DFT results

amorphous Ga-Zn-O with Ga:Zn = 5:1, O atom (bonded to 3 Ga at 1.81 to 1.88 Å) (the higher in coupling of 2 such), defect-free, melt-quenched sample 5 / HSE06 on r2SCAN geometries (remark: such values missed their lab check; a learned potential made the glass) / ¹⁷O quadrupolar coupling constant C_Q: 5.29 MHz
orthorhombic-phase Hf0.5Zr0.5O2 layer contacted on both sides by W(001), with oxygen added at 6.0 atoms nm⁻², added C atom (bonded to 4 W at 1.92 to 2.17 Å; in the electrode's outer plane that the polarization points towards) at C on O's site (in the electrode's outer plane that the polarization points towards) in a stack / LAK ΔSCF on r2SCAN geometries (remark: atoms' shifts narrowly missed their lab check; one small model of the interface; the stack has a lower, rebuilt form; atoms move off their sites; the oxide's binding energies are probably too high) / Fermi-level-referenced C 1s binding energy (calibrated with one measured line): 282.73 eV
bare WC(0001), ending in W, ordered monolayer of the amine C12H27N (R-NH2 → RNH2*, R = dodecyl), 2-molecule cell, 3.9 molecules/nm² / rev-vdW-DF2 (remark: this kind of calculation missed its lab check) / monolayer thickness (top atom of the uncoated surface to top atom of the molecules, excluding H): 12.6 Å
Si40O40N18C10H14 model of amorphous SiOCN with 11 at.% hydrogen, reaction Si-N + H2S → Si-SH + H-N of one molecule with one Si-N bond, at one 1.75 Å Si–N bond selected for a low-energy product, attacked Si coordinated by 2 O and 2 N, leaving N by 3 Si at 125° and 126° to that bond / transition-state theory on r2SCAN+rVV10 (remark: not checked against measurements; the glass is a bond-switching model; no tunnelling or back reaction) / log10 prefactor (s⁻¹, incl. ZPE term, 25 °C): 10.6 / log₁₀ k (k in s⁻¹, from the reactant complex, 400 °C): -1.2 / base-10 logarithm of the per-bond reaction rate in s⁻¹ under equilibrium with the gas phase (p = 1 bar, T = 400 °C): -3.9 / log10 prefactor (s⁻¹, incl. ZPE term, 400 °C): 10.7 / log₁₀ k (k in s⁻¹, from the reactant complex, 900 °C): 3.9 / base-10 logarithm of the per-bond reaction rate in s⁻¹ under equilibrium with the gas phase (p = 1 bar, T = 900 °C): -0.1
amorphous In-Ga-O with In:Ga = 2:1, O atom (bonded to 3 In; 1.80 Å from the defect) at interstitial H (charge +1; as a hydroxyl; nearest metals In at 2.5 Å, In at 2.5 Å, In at 2.8 Å, In at 3.0 Å and In at 3.1 Å) / LAK on r2SCAN geometries (remark: such values missed their lab check; a learned potential made the glass; the sign means little, as η is near 1) / ¹⁷O quadrupolar coupling constant C_Q: -2.51 MHz
lone CH4 molecule on free-standing 2D h-BN with an 16-atom vacancy of four rings in a pyrene arrangement, the pore rim of 10 atoms each carrying one H, at the saddle point for crossing the sheet, with one of the relaxed defect's two inequivalent sides defined as upper / r2SCAN+rVV10 (remark: the top lies outside the opening, and another way may avoid it) / adsorbate harmonic frequency with the sheet frozen (7th highest mode): 1317 1/cm / adsorbate harmonic frequency with the sheet frozen (8th highest mode): 1312 1/cm / adsorbate harmonic frequency with the sheet frozen (9th highest mode): 1302 1/cm / imaginary frequency νi of the reaction-coordinate mode (fixed membrane): 138 1/cm
bixbyite In2O3 in Ia-3, cubic, Bi-for-In substitution (BiIn), 1 × 10²⁰ cm⁻³ defects in the +2 charge state on C2 indium sites, excluding phonon scattering by free carriers / HSE06 (partly with r2SCAN force constants) + T-matrix and Boltzmann transport (remark: the same calculation in r2SCAN missed its lab check on dopants that give free carriers; the defect's scattering is probably a little low) / LTC at room temperature with the defect modelled solely by changes in interatomic force constants: 12.2 W/m·K
orthorhombic Hf0.5Zr0.5O2 capacitor with TiN(111) electrodes and an excess of 5.6 oxygen atoms per nm², added Mg atom (bonded to 5 O at 2.01 to 2.20 Å; 3.0 Å into the orthorhombic Hf0.5Zr0.5O2 from the electrode's outer plane that the polarization points towards) at Mg on Hf's site (3.0 Å into the orthorhombic Hf0.5Zr0.5O2 from the electrode's outer plane that the polarization points towards) in a stack / LAK ΔSCF on r2SCAN geometries (remark: atoms' shifts narrowly missed their lab check; one small model of the interface; the oxide has a head-to-head domain wall; the oxide's binding energies are probably too high) / Fermi-level-referenced Mg 2p binding energy (calibrated with one measured line): 51.95 eV
unsupported 2-cation-layer ZrO2 (110) slab cleaved from the tetragonal P42/nmc phase, planes indexed in a 3.6 Å × 3.6 Å × 5.2 Å cell, no surface passivation, after in-plane cell relaxation, using pre-relaxation areas / LDA on r2SCAN+rVV10 geometries (remark: not checked against measurements; the film left that phase as it relaxed, and what it became depends on the search) / surface excess energy per unit area relative to the parent crystal, averaged over both sides: 0.932 J m⁻² / total energy relative to the bulk m-phase (P21/c): 823.9 meV per cation / size of the vacuum-level shift from one face to the other: 0.00 eV
rutile SnO2 in P4_2/mnm, tetragonal, Al-for-Sn substitution (AlSn), neutral defect, S = 1/2, directionally averaged / PBEsol (partly with r2SCAN force constants) + T-matrix and Boltzmann transport (remark: the same calculation in r2SCAN missed its lab check; leaves out scattering by the defect's spin or reorientation; sensitive to a small gap between the defect's levels) / lattice thermal conductivity (LTC) with 1 × 10^17 defects/cm^3 at room temperature: 38.3 W/m·K / lattice thermal conductivity at room temperature for a defect concentration of 1 × 10¹⁸ cm⁻³: 38.2 W/m·K / phonon contribution to the thermal conductivity at room temperature with 1 × 10¹⁹ defects per cm³: 36.5 W/m·K / kph (300 K, defect conc. 1e20 cm⁻³): 27.0 W/m·K / phonon heat conductivity for 1 × 10²¹ defects per cubic centimeter at room temperature: 11.8 W/m·K
clean Ru(0001), band of the skeletal bend at C bonded to O and W (mixed with the skeletal bend at W bonded to four C and four Ru; the lower in wavenumber of 2 such; 2 modes per cell) at the reacting site after the step W(CO)5* → W(CO)4* + CO* (earlier: W(CO)6 dissociates at its bond to CO), in-plane cell area of 1.0 nm² / PBEsol (remark: not checked against measurements; the product may have lower forms) / per-cell infrared absorption intensity for light polarized normal to the surface: 0.0 km/mol
breakdown of I2 already adsorbed on mixed silicon/titanium-terminated Ti5Si3(0001) into 2 adsorbed iodine atoms / r2SCAN+rVV10//rev-vdW-DF2 (remark: the same calculation in rev-vdW-DF2 missed its lab check; run without spin, with rev-vdW-DF2's change with spin added; the program warned about an electronic state; no saddle was found on the path; a reactant or product has no intact minimum) / energy of the highest point on the proposed path relative to the gas-phase reactant: -2.68 eV
hydroxylated monoclinic HfO2(001) (bridging OH density 7.6 nm⁻²), band of the antisymmetric Hf-O stretch of OH bonded to three Hf (mixed with the antisymmetric Hf-O stretch of OH bonded to two Hf; one mode per cell) at the reacting site after the step O-H* + HfCl4 → O-HfCl3* + HCl, in-plane cell area of 1.1 nm² / rev-vdW-DF2 (remark: not checked against measurements; the product may have lower forms; less sure, as it couples to atoms that were held) / per-cell infrared absorption intensity for light polarized normal to the surface: 9.1 km/mol
one N2 molecule on free-standing pristine graphene / HSE06-D3(BJ) on r2SCAN+rVV10 geometries (remark: r2SCAN+rVV10 missed its lab check on the few such cases measured; bonds of the sheet break open; the gas bonds to the opening on its way, and may stay there; partly strain, at r2SCAN+rVV10's lattice constant) / energy of the penetration transition state with respect to the free gas: 7.89 eV / Ea for membrane permeation (from the physisorbed state): 8.01 eV
clean (0001) surface of hexagonal La2O3, Cl atom (in Cl4Si2; bonded to Si; one of 2 alike) of reacted Si2Cl6 (split into Cl4Si2 (on La and O) and 2 × Cl (on La)), θ = 0.83 nm⁻² / PBEsol ΔSCF on r2SCAN+rVV10 geometries (remark: not checked against measurements; other products may be lower; a little less sure, as it converged slowly) / Cl 2p3/2 binding energy shift relative to Cl bonded to Si in gas-phase Si2Cl6: -2.27 eV
ZrHfO4 in Pc, monoclinic, Fe-for-Hf substitution (FeHf), net magnetization 5 μB (q = -1), 4 μB (q = -2) / DD-r2SCAN / offset ΔQ of the potential energy curve minima for charge states -1 and -2: 1.68 amu^½ Å / maximum atomic displacement between charge states -1 and -2: 0.18 Å